Simulation summary

PBEsol+D3 run on In2AlN3 (indium aluminum nitride) in Cmc21, No. 36, (100) biaxial strain, ε∥ = +2.25%, ε⊥ = 0 finished: effective mass of electrons = 0.09 m0
PW91 run on baddeleyite-type HfO2 finished: effective mass of electrons = 1.41 m0
PBE run on LiC in Immm, +2% biaxial strain in the (010) plane finished: effective mass of electrons = 0.65 m0
LAK run on BaMgTe4 (barium magnesium telluride) in P21/c, No. 14 finished: effective mass of electrons = 0.46 m0
mBJ run on Ge3Si3N8 in Pm, No. 6, -1% (001) biaxial strain finished: effective mass of electrons = 0.39 m0
LDA run on CdZnCl4, sheet, +2.4% biaxial strain in its plane finished: effective mass of electrons = 0.42 m0
GFN1-xTB (tight binding) run on h-BN in P63/mmc, No. 194 finished: effective mass of electrons = 0.71 m0
WC run on Hf2GeSiO8 in I-4, No. 82 finished: effective mass of electrons = 1.13 m0
GFN1-xTB (tight binding) run on WMo3S3Se5 in P3m1, -2.4% biaxial strain in the (0001) plane (remark: doubtful: it relaxed to a cell whose proportions differ from the given one's by over 8%) finished: effective mass of electrons = 1.17 m0
r2SCAN run on H2Mg2SiO5 in Imm2, No. 44, +2% (001) biaxial strain finished: effective mass of electrons = 0.47 m0
PBEsol run on Cd2Zn3S4Se in R3m, No. 160, under 1.5 GPa pressure finished: effective mass of electrons = 0.13 m0
PBEsol run on KCuO (potassium copper oxide) in I4/mmm, No. 139 finished: effective mass of electrons = 0.51 m0
LDA run on TiBr2 (titanium bromide), atomically thin sheet (remark: doubtful: the gap is so narrow that the bands may be inverted) finished: effective mass of electrons = 1.14 m0
GLLB-SC run on Sn3Se4S2, atomically thin sheet, -1% in-plane uniaxial strain perpendicular to the shortest lattice vector finished: effective mass of electrons = 0.36 m0
PBEsol run on GaAl3P2As2 in Pm, No. 6, under uniaxial strain of +2.4% in the [001] direction, other dimensions fixed (remark: doubtful) finished: effective mass of electrons = 0.16 m0
GLLB-SC run on Cs2AgAlF6 (cesium silver aluminum fluoride) in Fm-3m, No. 225 finished: effective mass of electrons = 0.73 m0
GLLB-SC run on Ca3AsPO8 in R3m, No. 160, +3% uniaxial strain parallel to [11-20] finished: effective mass of electrons = 0.61 m0
GFN1-xTB (tight binding) run on GeSi2 in P-3m1, No. 164, +1.2% uniaxial strain parallel to [1-100] finished: effective mass of electrons = 0.32 m0
PBEsol run on SrAl2ZrO6 (strontium aluminum zirconium oxide) in R32, No. 155 (remark: doubtful) finished: effective mass of electrons = 1.76 m0
PBE run on Pb2ZrSnO6 (lead zirconium tin oxide) in P4/mmm, No. 123 finished: effective mass of electrons = 0.28 m0
LDA run on WMoSeTe2S in P3m1, No. 156, +1.5% (0001) biaxial strain finished: effective mass of electrons = 0.82 m0
PBE+rVV10L run on Al2NP in P-6m2, No. 187 (remark: doubtful: the gap is so narrow that the bands may be inverted) finished: effective mass of electrons = 0.12 m0
r2SCAN run on SnSi5N8 in Pm, No. 6 finished: effective mass of electrons = 0.53 m0
mBJ run on RbCuO in I4/mmm finished: effective mass of electrons = 0.55 m0
PBEsol+D3(BJ) run on Na2HCl in R-3m, No. 166 finished: effective mass of electrons = 0.50 m0
PBE run on Ca2OI2 in Cmmm, No. 65 finished: effective mass of electrons = 0.69 m0
PBEsol run on BaSrHf2O6 (barium strontium hafnium oxide) in P4/mmm, No. 123 finished: effective mass of electrons = 0.46 m0
LDA run on LiOH in P4/nmm, +2% biaxial strain in the (001) plane, other dimensions held finished: effective mass of electrons = 0.66 m0
PBE+D3(BJ) run on Al8Te4Se3S in P3m1, No. 156, -3.6% (0001) biaxial strain (remark: doubtful) finished: effective mass of electrons = 0.59 m0
r²SCAN+D3(BJ) run on RuO4 in P-43n, at 0.5 GPa finished: effective mass of electrons = 2.17 m0
r2SCAN run on Mg2GeSiO6 in Cc finished: effective mass of electrons = 0.44 m0
LDA run on GeBi2Sb2Te7 in P3m1, No. 156, (0001) biaxial strain, ε∥ = +1.5%, ε⊥ = 0 (remark: doubtful: the gap is so narrow that the bands may be inverted) finished: effective mass of electrons = 0.11 m0